Simulation summary

When cubic diamond (carbon) is calculated with DFT-HSE06, the theoretical widest gap in the density of states around E_F is 5.338 eV and the theoretical energy gap between occupied and unoccupied states is 5.338 eV. Experimentally, C (Fd-3m) has a band gap of 5.5 eV (diamond, bulk).